Simulation summary

(001) cubic SrAuP surface (space group P2$_1$3, #198), 9.8 Å slab by PBEsol+D3 (remark: doubtful: it includes the strain energy of another functional's geometry) -> surface energy γ 1.20 J/m^2
triclinic Ba$_2$N$_2$At (space group P$\bar{1}$, #2), substitutional europium on the barium site (Eu$_{\mathrm{Ba}}$), site fraction 1/12 by PBEsol -> D(E) averaged from about 0.4 eV below to about 0.4 eV above E$_F$ 0.460 states/eV per atom, near-E$_F$ spin polarization 19.81 %, total magnetic moment per cell 6.102 Bohr magnetons, max. atomic spin moment m$_s$ 6.468 Bohr magnetons
orthorhombic TeSeO$_4$ (space group Ima2, #46) by HSE06 -> median of the energy distribution of optical transitions 7.787 eV
hexagonal Zn$_7$Al (space group P$\bar{6}$m2, #187), substitutional indium on the zinc site (In$_{\mathrm{Zn}}$) (site 3 of 3), site fraction 1/21 by r2SCAN (remark: doubtful: the k-mesh, or the interpolation on it, may be too coarse) -> a-axis lattice constant 5.292 Å, c 4.972 Å, mean dopant-site bond length (CN = 12) 2.917 Å, per-atom volume change ΔV/V$_0$ 4.054 %
trigonal TaMo$_3$S$_7$Se (space group P3m1, #156), substitutional phosphorus on the selenium site (P$_{\mathrm{Se}}$), site fraction 1/4 by GFN1-xTB (tight binding) -> D(E) averaged from about 0.4 eV below to about 0.4 eV above E$_F$ 0.342 states/eV per atom
triclinic Be$_4$Si$_4$SbNAs$_6$ (space group P1, #1) by r²SCAN+D3(BJ) -> median of the energy distribution of optical transitions 4.605 eV
cubic HfRu$_3$C (space group Pm$\bar{3}$m, #221), substitutional scandium on the hafnium site (Sc$_{\mathrm{Hf}}$), site fraction 1/8 by r2SCAN -> D(E) averaged from about 0.4 eV below to about 0.4 eV above E$_F$ 0.302 states/eV per atom
Na$_2$LiCoH$_6$, (110)-oriented film, with a thickness of about 7 Å by r2SCAN -> ionization potential (IP) 4.67 eV
cubic CaRhP (space group P2$_1$3, #198) by vdW-DF3-opt1 -> calculated energy band gap 0.00 eV
ZrS3 (space group P21/m), Ga substituting for Zr, 1 in 8 by r2SCAN -> calculated widest DOS gap near the Fermi level E$_F$ 0.699 eV, calculated energy gap between occupied and unoccupied states 0.318 eV; vs experiment: undoped ZrS3 (monoclinic, P21/m): optical gap = 2.17 eV (single crystal, optical transmission)
(110) tetragonal ordered Mg$_{0.75}$Zn$_{0.25}$Au surface (space group P4/mmm, #123), 4.6 Å slab by vdW-DF2 -> D(E) averaged from about 0.2 eV below to about 0.2 eV above E$_F$ 0.329 states/eV per atom
(100) monoclinic InGa$_3$Al$_2$As$_6$ surface (space group C2, #5), 12.1 Å slab by r2SCAN -> ionization potential (IP) 5.34 eV
trigonal WTiSi$_2$C$_4$ (space group P3m1, #156), substitutional tin on the silicon site (Sn$_{\mathrm{Si}}$) (site 2 of 2), 5.56% Sn-doped by HSE06 (remark: doubtful: the cells may differ in a second way, such as a distortion that only some of them made, so their differences needn't come from the stated change) -> D(E) averaged from about 0.4 eV below to about 0.4 eV above E$_F$ 0.135 states/eV per atom
Y6In2C (space group Fm-3m) by r2SCAN -> E$_f$ -0.57 eV per atom
CoPtSi (space group F-43m), neutral Si-on-Pt antisite, 24-atom cell by LAK -> D(E) averaged from about 0.4 eV below to about 0.4 eV above E$_F$ 0.358 states/eV per atom
Rb4KI5 (space group Immm), neutral K interstitial, 30-atom cell by r2SCAN -> largest host-atom relaxation distance 0.507 Å